At the BLYP level, ScAuTe2 in R-3m shows a conduction-band effective mass of 0.26 m₀.
According to LDA, trigonal InAl$_5$P$_4$As$_2$ in P3m1 has a conduction-band effective mass of 0.33 m₀.
At the r²SCAN+D3(BJ)-ATM level, monoclinic AlInNb$_2$O$_8$ in P2 (remark: doubtful) shows a conduction-band effective mass of 1.70 m₀.
According to r²SCAN, rhombohedral InScO$_3$ in R3c has a conduction-band effective mass of 0.40 m₀.
At the rSCAN level, monoclinic Sr$_2$TlInCl$_2$Br$_4$ in Pm shows a conduction-band effective mass of 0.85 m₀.
According to HSE06, monoclinic Na$_5$InO$_4$ in C2/m has a conduction-band effective mass of 0.39 m₀.
At the HSE06 level, Pb4CdTe2Se3 in Cm shows a conduction-band effective mass of 0.23 m₀.
According to r²SCAN, rhombohedral NaLiSn$_2$Cl$_6$ in R3 has a conduction-band effective mass of 1.10 m₀.
At the mBEEF level, ZnAlInTiO6 in R3 (remark: doubtful) shows a conduction-band effective mass of 1.03 m₀.
At the r²SCAN+D4 level, monoclinic LaAuS$_2$ in C2/m shows a conduction-band effective mass of 0.45 m₀.
At the r²SCAN level, rhombohedral B$_4$NP$_2$As in R3m (remark: doubtful: the gap is so narrow that the bands may be inverted) shows a conduction-band effective mass of 0.30 m₀.
According to N12-SX, rhombohedral CaAl$_2$As$_2$ in R$\bar{3}$m has a conduction-band effective mass of 0.32 m₀.
At the r²SCAN level, LiMn2GaO4 in I-42m (remark: not the ground state; doubtful: the gap is so narrow that the bands may be inverted) shows a conduction-band effective mass of 0.18 m₀.
According to PBEsol, cubic LiTaOsGe in F$\bar{4}$3m has a conduction-band effective mass of 0.36 m₀.
According to vdW-DF, RbSnAs in P3m1 has a conduction-band effective mass of 0.41 m₀.
At the HSE06 level, tetragonal CsKRb$_2$Mg$_4$P$_4$ in I4mm shows a conduction-band effective mass of 0.21 m₀.
At the r²SCAN+D3(BJ) level, LuZnAsO in R-3m shows a conduction-band effective mass of 0.29 m₀.
According to mTASK, trigonal B$_3$PAsSb in P3m1 has a conduction-band effective mass of 0.30 m₀.
According to PBEsol+U, KAlF2Cl2 in P4/mmm has a conduction-band effective mass of 0.42 m₀.
At the PBEsol level, cubic CaZrCl$_6$ in Fm$\bar{3}$m (remark: doubtful) shows a conduction-band effective mass of 1.07 m₀.
At the rVV10 level, trigonal InGeS$_3$ in P$\bar{3}$1m shows a conduction-band effective mass of 0.22 m₀.
According to PBEsol, monoclinic Rb$_2$AgInI$_4$ in P2/m has a conduction-band effective mass of 0.42 m₀.
At the r²SCAN+rVV10 level, monoclinic W$_3$Te$_5$O in Cm (remark: doubtful) shows a conduction-band effective mass of 0.73 m₀.
At the r²SCAN level, triclinic CsRb$_3$TlBr$_5$ in P1 (remark: doubtful) shows a conduction-band effective mass of 0.67 m₀.